MgMnO<sub>3</sub> (space group R-3, rhombohedral) was studied in Boltzmann equation in r2SCAN+U (remark: without scattering by spins), where its ratio of maximum to minimum directional lattice thermal conductivity at 300 K from the Boltzmann transport equation with r2SCAN+U equals 1.33, its smallest principal value of the lattice thermal conductivity tensor at 300 K from the Boltzmann transport equation with r²SCAN+U equals 18.34 W/mK and its r2SCAN+U direction-averaged lattice thermal conductivity κ<sub>L</sub> at 300 K equals 22.4 W/mK.
Within Boltzmann equation in r2SCAN+U, GaMoO4 (space group I41md) (remark: without scattering by spins) is found to have a ratio of maximum to minimum directional lattice thermal conductivity at 300 K from the Boltzmann transport equation with r2SCAN+U of 1.02, a r2SCAN+U phonon thermal conductivity at 300 K in the direction of poorest heat conduction of 12.1 W/mK and a directionally averaged κ<sub>L</sub> at 300 K (BTE, r2SCAN+U) of 12.16 W/mK.